First-principles data

formula, system, theory, remark, energy shift on doping of the lowest component of the split conduction band minimum [eV], Bloch spectral weight of the lowest-lying level of the split CB edge [%], energy of the second-lowest split conduction-band-edge level in the doped crystal relative to the undoped edge [eV], spectral weight of the second-lowest sublevel of the split CBM [%]
antimony-doped R3m InGaZnO4 with a dopant concentration of 1.4×10²¹ cm⁻³ (11.1% of the zinc sites), "crystalline, Ga and Zn in distinct layers, ordered neutral dopants, lattice constants fixed at pristine r2SCAN values, dopant site symmetry m, SOC neglected", LAK on r²SCAN geometries, "not checked against measurements; another form is close in energy, and other methods may prefer it", -1.082, 41, 0.551, 57